ordered BeZn2S0.5Se2.5 (P3m1), V_{S}⁰, 48-atom cell, μ_i = μ_i(pure element) by PET-MAD-S 1.6 (machine-learned potential) => defect formation energy 4.5 eV
LaLiGe2 (Pnma) by mBEEF => density of states within about 0.4 eV of the Fermi level 0.255 states/eV per atom
Al2CuNiPt2 (R3m), V_{Cu}⁰, 24-atom cell, μ_i = μ_i(pure element) by PET-OMat-S (machine-learned potential) => defect formation energy 0.9 eV
K2SCl6 (Fm-3m) by PBEsol => volume 25 Å³ per atom
PdNa2H4 (I4/mmm) by r2SCAN => lattice constant a 5.273 Å, lattice constant c 6.515 Å
dititanium carbide (I41/amd), Pb_{Ti}, site fraction 1/16 by HSE06 => substitution energy 3.9 eV
SrAgP (P63/mmc), (11-20) surface, 4.4 Å film by PBEsol => electron affinity 3.0 eV
Hf2SnS4Se2 (Cm), sheet, 1 layer by sX-LDA (remark: doubtful) => ionization potential 6.7 eV
ordered Hf0.5Zr0.5TaSe4 (Cm), Nb_{Ta} (site 2 of 2), site fraction 1/4 by PBEsol+DMFT => largest lasting moment of a d shell in the paramagnet 0.307 μB, largest instantaneous moment of a d shell 1.729 μB
VInMgCl6 (P312), (11-20) facet, 12.6 Å thin film by r2SCAN => ionization potential 6.3 eV
SiO2 (P212121), Zn substituting for Si (site 2 of 2), 1 in 8 by r2SCAN => net spin moment of the cell 2 μB, largest spin moment on one atom 0.552 μB
Sc3Se2S2 (C2/m), (001) facet, 12.8 Å thin film by mTASK => theoretical band gap 0.0 eV
Al3NiY3Ge2 (P-62m), (10-10) facet, 17.9 Å thin film by HSE06 => density of states within about 0.2 eV of the Fermi level 0.335 states/eV per atom
Nb (Im-3m), Pt substituting for Nb, 1 in 32 by r2SCAN => lattice constant a 3.294 Å, mean distance from the doped site to its 8 nearest neighbours 2.851 Å, change in volume per atom -0.937 %
NaCsPH (P3m1), Ge_{P}, dopant: Ge, 16.7% by r2SCAN => net spin moment of the cell 1 μB, largest spin moment on one atom 0.062 μB
Pd3Ti (I4/mmm), (100) facet, 3.9 Å thin film by r2SCAN+rVV10 => density of states within about 0.2 eV of the Fermi level 0.988 states/eV per atom
mercuric oxide (P3221), As_{O}, site fraction 1/12 by rVV10 => net spin moment of the cell 1 μB, largest spin moment on one atom 0.298 μB
ordered Cs0.4Li0.6At (C2/m), (010) facet, 9.6 Å thin film by PET-MAD-S 1.6 (machine-learned potential) => surface energy 0.1 J/m²
Ca2MnI6 (P-31m), sheet, 1 layer by BLYP+SOC => ionization potential 5.6 eV
ordered MnAl1.5Ga1.5 (C222) by r2SCAN => density 5.628 g/cm³, mean distance to the nearest neighbour 2.676 Å, lattice constant a 5.392 Å, lattice constant b 8.149 Å, lattice constant c 5.372 Å, mean distance from Al to its 12 nearest neighbours 2.754 Å
HfNi2Ge2 (I4/mmm), (100) facet, 7.6 Å thin film by HISS => theoretical band gap 0.0 eV
HfZr2Se2Te4 (P1) by r2SCAN+D3(BJ) => density of states within about 0.4 eV of the Fermi level 0.201 states/eV per atom
PtSbSe (P213), (001) surface, 9.5 Å film by r2SCAN (remark: doubtful: it includes the strain energy of another functional's geometry) => surface energy 0.4 J/m²
Zr2FePtSb2 (I-42d), neutral Fe-on-Pt antisite, 24-atom cell by r2SCAN (remark: doubtful: the moment doesn't fit the electron count, so bands are partly filled on this k-mesh) => net spin moment of the cell 1.556 μB, largest spin moment on one atom 1.861 μB
Y8Ge3PS4 (R-3m), Y_{i}⁰, 32-atom cell, μ_i = μ_i(pure element) by r2SCAN+SOC => defect formation energy 4.4 eV
CV2 (Pbcn), (001) facet, 12.5 Å thin film by TASK => work function 2.6 eV
CoFeSi (Pnma), Ir_{Co}, dopant: Ir, 12.5% by PBEsol => density of states within about 0.4 eV of the Fermi level 1.104 states/eV per atom, spin polarisation near the Fermi level -24.47 %, net spin moment of the cell 11.71 μB, largest spin moment on one atom 1.811 μB
SnAg3 (Pm-3m), Li_{Ag}, site fraction 1/24 by r2SCAN => substitution energy -0.8 eV
BeSrSbH (P3m1), (11-20) facet, 4.2 Å thin film by LDA (remark: doubtful: it includes the strain energy of another functional's geometry) => surface energy 0.9 J/m²
ZnCaAs (C2/m), (010) facet, 12.6 Å thin film by SG4 => electron affinity 2.8 eV
In5Hf2Lu (Cmmm) by optB88-vdW (remark: doubtful: it includes the strain energy of another functional's geometry) => energy of mixing from Lu3In5 and Hf3In5 in the Cmmm structure 55.06 meV/atom
MoRb2KSe4 (I-42m) by PBEsol+DMFT => largest lasting moment of a d shell in the paramagnet 0.854 μB, largest instantaneous moment of a d shell 1.892 μB, mass enhancement of the quasiparticles 1.560